When MgZn3Se4 (I-42m) (carriers: holes) is calculated with full matrix elements in PBEsol, on HSE06's bands, the μh from full matrix elements is 57 cm²/(V s). We ran full matrix elements in PBEsol, on HSE06's bands on ordered W0.5Mo0.5S2 (P-6m2, hexagonal) (carriers: holes) and found that its μh from full matrix elements is 550 cm²/(V s). When ZnSe (P4/nmm) (carriers: both) is calculated with full matrix elements in PBEsol, on HSE06's bands, the μh from full matrix elements is 38 cm²/(V s).